crystal & space group & system & theory & IP [eV] & experimental value \\
\hline
AsGaInSb (11-20) & R3m & 8.8 Å film & DFT (PBE) & 4.73 & - \\
w-AlN (10-10) & - & 5.4 Å film & hybrid DFT (HSE06) & 6.48 & AlN (P63mc): ionisation energy = 9.5 eV (air-exposed epitaxial film, unchanged after sputter and anneal, synchrotron ARUPS) \\